First-principles data

Within GGA-PBEsol, ordered Mg₀.₄Cd₀.₄Hg₀.₂S₀.₂Se₀.₈ (space group Pm, No. 6) is found to have a mean Cd–neighbor distance (4 nearest neighbors) of 2.615 angstrom and a mean Mg–neighbor distance (4 nearest neighbors) of 2.548 angstrom. Within GGA-PBEsol, Cd6SeTe5 (space group Cm) is found to have a mean Cd–neighbor distance (4 nearest neighbors) of 2.784 angstrom.